Calculated properties

Compound	System	Functional	Remark	Isotropic ²⁹Si hyperfine coupling a [MHz]	Axial ²⁹Si hyperfine coupling b (A∥ = a + 2b) [MHz]
silicon	Rh at an interstitial site (Rh_i), charge 0, spin 1/2, about C2v symmetry, nucleus: Si with 4 Si at 2.36 to 2.39 Å and 1 Rh at 2.73 Å, 2.73 Å from the atom with the most spin, mean of 4 alike	HSE06 hybrid DFT	sensitive to the k-mesh; rough, as it's sensitive to the k-mesh; the isotropic part lacks core polarization	-10.9	-2.28